{"formula": "zinc-blende Ge0.5Si0.5", "sg": "F-43m", "case": "iron substitutional on germanium (FeGe)", "xc": "DD-RSH-CAM", "nearest-neighbour Fe–Si distance, charge state 0 [Å]": 2.42, "distance of the Fe atom from the lattice site, charge 0 [Å]": 0.07, "nearest-neighbour Fe–Si distance, charge state -1 [Å]": 2.40, "distance of the Fe atom from the lattice site, charge -1 [Å]": 0.04, "nearest-neighbour Fe–Si distance, charge state -2 [Å]": 2.38, "distance of the Fe atom from the lattice site, charge -2 [Å]": 0.06}